Simulation summary

Within DFT-LDA, Sn2Sc2S5 (space group P-3m1) is found to have a lowest optical-branch frequency at the BZ center (negative for an imaginary mode) of 48.50 1/cm.
TiZr3SSe7 (space group P3m1) (+0.5% (0001) biaxial strain) was studied in HSE06+D3, where its unit-cell edge length a equals 3.725 Å, its length of lattice vector c equals 24.87 Å, its theoretical density equals 5.035 g cm⁻³, its mean nearest-neighbor separation equals 2.632 Å, its shortest Se–neighbor distance in the first coordination shell equals 2.584 Å and its maximum distance from Se to its first-shell neighbors equals 2.687 Å.
Within SevenNet-l3i5 (machine-learned potential), La2SeSCl2 (space group Pmn2_1) is found to have a bulk modulus of 57 GPa.
LiCdPSe4 (space group I-4) was studied in optB88-vdW (remark: without LO-TO splitting), where its maximum zone-center phonon frequency (no LO-TO splitting) equals 394 1/cm.